Simulation summary

## CaTa2O6 (space group C2/m)
HSE06 hybrid DFT results
ΔEf: -3.12 eV/atom